{"formula": "CrN", "sg": "I4/mmm", "xc": "DFT-LDA", "highest spin moment of any atom [Bohr magnetons]": 1.690, "measured": "CrN (phase not stated): ordered moment 2.36 μB (for Cr, 4.2 K, low-temperature distorted phase, neutron diffraction)"}